BaZn2Al5 (Immm), (100) surface, 6.3 Å film | GAM | calculated VBM–CBM gap 0.00 eV
trigonal BaSrPt(11-20) slab (P3m1), d_slab = 4.4 Å | DFT (PBEsol) (remark: doubtful: this method may have relaxed the cell to another structure than the given one) | D(E) averaged from about 0.2 eV below to about 0.2 eV above EF 0.689 states/eV per atom
rhombohedral Pb2AsI (R3m), neutral vacancy on the iodine sublattice, 28-atom supercell, referenced to the pure elements | AM05 (remark: doubtful: it includes the strain energy of another functional's geometry) | defect formation enthalpy ΔHf 2.36 eV
trigonal Ti4CP2N (P-3m1) | DFT (r2SCAN) | formation energy from the elements -1.37 eV per atom
rhombohedral SnSTe (R3m) | DFT (r2SCAN) | cell parameter a 7.899 Å | c 19.16 Å
orthorhombic CoCuAl2 (Cmme) | HSE12s | D(E) averaged from about 0.4 eV below to about 0.4 eV above EF 0.100 states/eV per atom
rhombohedral Bi3Se4 (R-3m) | HSE12s | D(E) averaged from about 0.4 eV below to about 0.4 eV above EF 0.323 states/eV per atom
tetragonal ordered Ge0.2Si0.8(001) slab (I41/amd), 13.7 Å slab, dangling bonds saturated with H | LAK | IP 5.07 eV
monoclinic Hf2TiSSe5 (Cm), bromine dopant on a selenium site (site 5 of 5), site fraction 1/15 | rVV10 | D(E) averaged from about 0.4 eV below to about 0.4 eV above EF 0.372 states/eV per atom
InAl5As6 (C2), (100) surface, 12.2 Å film | DFT (r2SCAN) | electron affinity (EA) 4.17 eV
monoclinic TaV5C6 (C2/m), neutral vacancy on the carbon sublattice (site 2 of 2), 36-atom simulation cell | HISS | D(E) averaged from about 0.4 eV below to about 0.4 eV above EF 0.374 states/eV per atom
tetragonal Ru2NiCu (P4/mmm) | optB88-vdW | D(E) averaged from about 0.4 eV below to about 0.4 eV above EF 1.241 states/eV per atom
tetragonal SrRh2Zn2(100) slab (I4/mmm), d_slab = 8.5 Å | hybrid DFT (HSE06) | calculated VBM–CBM gap 0.00 eV
trigonal SrMg2P2(11-20) slab (P-3m1), d_slab = 6.4 Å | hybrid DFT (HSE06) | nearest-neighbor distance averaged over all atoms 2.639 Å | z_max − z_min of the slab's atomic positions 4.358 Å | shortest interatomic distance d_min 2.515 Å
rhombohedral La2IrAg(11-20) slab (R-3m), d_slab = 8.4 Å | r2SCAN+SOC | D(E) averaged from about 0.2 eV below to about 0.2 eV above EF 0.531 states/eV per atom
orthorhombic Ag2ClF2 (Fddd) | hybrid DFT (HSE06) | calculated VBM–CBM gap 0.00 eV
triclinic AsNbO4 (P-1), neutral antisite niobium on the arsenic sublattice, 36-atom simulation cell | SOGGA | net spin magnetisation per cell 1.992 μB | highest spin moment of any atom 0.764 μB
monoclinic ordered MgNi5As1.5P0.5 (C2) | hybrid DFT (HSE06) | formation energy from the elements -0.34 eV per atom
monoclinic InAl2NAs2 (Cm) | MS-B86bl | D(E) averaged from about 0.4 eV below to about 0.4 eV above EF 0.068 states/eV per atom
tetragonal La2ScPd4Sb3 (P-4m2) | WC | D(E) averaged from about 0.4 eV below to about 0.4 eV above EF 0.535 states/eV per atom
InGa5Al2N8 (P-4m2), neutral N vacancy (next to 1 Al, 2 Ga and 1 In), 32-atom cell, from the pure elements | DFT (r2SCAN) | defect formation enthalpy ΔHf 3.83 eV
Y3GeTe2 (Immm), (100) surface, 4.2 Å film | DFT (LDA) (remark: doubtful: it includes the strain energy of another functional's geometry) | γ_surf 1.07 J/m2
monoclinic Si8CGe7 (Cm), neutral antisite germanium on the silicon sublattice (site 2 of 6), 32-atom simulation cell | hybrid DFT (HSE06) | calculated E_LUMO − E_HOMO 0.190 eV | calculated widest DOS gap near the Fermi level EF 0.207 eV
La2SbTe3 (P4/nmm), neutral Te vacancy (site 3 of 3), 24-atom cell, from the pure elements | LAK (remark: doubtful: it includes the strain energy of another functional's geometry) | defect formation enthalpy ΔHf 2.77 eV